Compound & System & Functional & Remark & Result \\
\hline
amorphous SiO2 with 4.1 OH per nm² & reaction C2H3O2* + NH3 → AcOH + NH2* at a full inhibitor layer of acetic acid (bound by AcOH + OH* → C2H3O2* + H2O; 3.4 per nm²), 1.45 nm² cell, gas at 10 Pa & transition-state theory on optB88-vdW//r2SCAN+rVV10 & r2SCAN+rVV10 missed its lab check on layers' densities and losses; a higher saddle may lie on the way; one patch of a glass that a learned potential made; the loss may only thin the layer; the slab has a lower form & log10 of the net rate per site in s⁻¹, ignoring competing reactions (150 °C) -3.6; log10 of the net rate per site in s⁻¹, ignoring competing reactions (250 °C) -2.9; log10 of the net rate per site in s⁻¹, ignoring competing reactions (350 °C) -2.4; log10 of the net rate per site in s⁻¹, ignoring competing reactions (450 °C) -2.1 \\
a-Al$_2$O$_3$ with a surface OH coverage of 7.2 per nm² & reaction O-H* + MoCl5 → O-MoCl4* + HCl at a full inhibitor layer of aniline (bound by aniline + OH* → C6H6N* + H2O; 4.5 per nm²), 1.11 nm² supercell, gas pressure 10 Pa & transition-state theory on optB88-vdW//r2SCAN+rVV10 & not checked against measurements; from a constrained structure, not a true saddle; one patch of a glass that a learned potential made; the final products' energy is unknown; the slab has a lower form; with estimated vibrations & log10 of the net rate per site in s⁻¹, ignoring competing reactions (250 °C) -37.6; log10 of the net rate per site in s⁻¹, ignoring competing reactions (400 °C) -29.8; log10 of the net rate per site in s⁻¹, ignoring competing reactions (550 °C) -24.7 \\
clean TiN(100) & reaction H2 → H* + H* (with one H going to the surface's N), 1.16 nm² supercell, gas pressure 10 Pa & transition-state theory on optB88-vdW//r2SCAN+rVV10 & r2SCAN+rVV10 missed its lab check on barriers; the product can fall back, so it assumes a further step that takes 1 s; with estimated vibrations & log10 of the net rate per site in s⁻¹, ignoring competing reactions (150 °C) -19.1; log10 of the net rate per site in s⁻¹, ignoring competing reactions (250 °C) -17.4; log10 of the net rate per site in s⁻¹, ignoring competing reactions (350 °C) -16.3; log10 of the net rate per site in s⁻¹, ignoring competing reactions (450 °C) -15.4 \\
a-HfO$_2$ with a surface OH coverage of 6.7 per nm² & reaction O-H* + Hf(NMe2)4 → O-Hf(NMe2)3* + HNMe2 (Hf(NMe2)4 = tetrakis(dimethylamido)hafnium) at a full inhibitor layer of methanethiol (bound by MeSH + OH* → CH3S* + H2O; 3.3 per nm²), 1.19 nm² supercell, gas pressure 10 Pa & transition-state theory on r2SCAN+rVV10 & not checked against measurements; from a constrained structure, not a true saddle; one patch of a glass that a learned potential made; with estimated vibrations & log10 of the net rate per site in s⁻¹, ignoring competing reactions (150 °C) 4.1; log10 of the net rate per site in s⁻¹, ignoring competing reactions (250 °C) 4.1; log10 of the net rate per site in s⁻¹, ignoring competing reactions (350 °C) 3.8 \\
bare Ru(0001) & reaction Hf(OtBu)4 → Hf(OtBu)3* + OtBu* (Hf(OtBu)4 = tetrakis(tert-butoxo)hafnium) at a full inhibitor layer of butylphosphonic acid (bound by BuPO3H2 → PC4H10O3* + ½ H2; 5.7 per nm²), less one molecule per cell,, 1.57 nm² cell, gas at 10 Pa & transition-state theory on optB88-vdW//r2SCAN+rVV10 & not checked against measurements; a surface atom is drawn up, over an unknown barrier; from a constrained structure, not a true saddle; the final products' energy is unknown; the reference layer relaxed to a lower form; with estimated vibrations & log10 of the net rate per site in s⁻¹, ignoring competing reactions (150 °C) -83.1; log10 of the net rate per site in s⁻¹, ignoring competing reactions (250 °C) -68.3; log10 of the net rate per site in s⁻¹, ignoring competing reactions (350 °C) -58.1 \\
β-Si3N4(0001) with 6.0 OH and 6.0 NH per nm², carrying the product of O-H* + MoOF4 → O-MoOF3* + HF & reaction MoOF3* + H2 → MoHF3(OH)*, 1.50 nm² cell, gas at 10 Pa & transition-state theory on HSE06-D3(BJ)//r2SCAN+rVV10 & not checked against measurements; the precursor's own reaction is doubtful; the product can fall back, so it assumes a further step that takes 1 s; the slab has a lower form; with estimated vibrations & log10 of the net rate per site in s⁻¹, ignoring competing reactions (150 °C) -25.9; log10 of the net rate per site in s⁻¹, ignoring competing reactions (250 °C) -23.1; log10 of the net rate per site in s⁻¹, ignoring competing reactions (350 °C) -21.3; log10 of the net rate per site in s⁻¹, ignoring competing reactions (450 °C) -20.0 \\
bare Cu(111) surface & reaction AlMe2(OiPr) → C5H12AlO* + H* (by C-H scission; AlMe2(OiPr) = isopropoxodimethylaluminium) at a full inhibitor layer of butanethiol (bound by BuSH → C4H9S* + ½ H2; 6.1 per nm²), 1.48 nm² supercell, gas pressure 10 Pa & transition-state theory on rev-vdW-DF2//r2SCAN+rVV10 & not checked against measurements; a surface atom is drawn up, over an unknown barrier; from a constrained structure, not a true saddle; the final products' energy is unknown; with estimated vibrations & log10 of the net rate per site in s⁻¹, ignoring competing reactions (150 °C) -33.5; log10 of the net rate per site in s⁻¹, ignoring competing reactions (250 °C) -27.4; log10 of the net rate per site in s⁻¹, ignoring competing reactions (350 °C) -23.2 \\
W(110) with a (2×1) overlayer of 0.5 ML O in threefold hollow sites & reaction HfCp(NMe2)3 → Hf(C5H5)(NMe2)2* + NMe2* (HfCp(NMe2)3 = (cyclopentadienyl)tris(dimethylamido)hafnium), 1.13 nm² supercell, gas pressure 10 Pa & transition-state theory on r2SCAN+rVV10 & this method missed its lab check on sticking probabilities; crowded by its periodic images; no saddle was found; the product can fall back, so it assumes a further step that takes 1 s & log10 of the net rate per site in s⁻¹, ignoring competing reactions (150 °C) 4.1; log10 of the net rate per site in s⁻¹, ignoring competing reactions (250 °C) 2.6; log10 of the net rate per site in s⁻¹, ignoring competing reactions (350 °C) -1.0; log10 of the net rate per site in s⁻¹, ignoring competing reactions (450 °C) -3.7 \\
amorphous WO$_3$ slab with a surface OH density of 4.1 per nm², modeling the native oxide on tungsten & reaction MoCl5 → MoCl4* + Cl* at a full inhibitor layer of bis(dimethylamino)dimethylsilane (bound by SiMe2(NMe2)2 + 2 H* → SiC4H13N* + C2H7N; 2.0 per nm²), 1.46 nm² supercell, gas pressure 10 Pa & transition-state theory on optB88-vdW//r2SCAN+rVV10 & not checked against measurements; a product has no bond to the surface, and might desorb; from a constrained structure, not a true saddle; one patch of a glass that a learned potential made; other bonds change too; the product can fall back, so it assumes a further step that takes 1 s; the reference layer relaxed to a lower form; with estimated vibrations & log10 of the net rate per site in s⁻¹, ignoring competing reactions (250 °C) -2.6; log10 of the net rate per site in s⁻¹, ignoring competing reactions (400 °C) -5.0; log10 of the net rate per site in s⁻¹, ignoring competing reactions (550 °C) -6.5 \\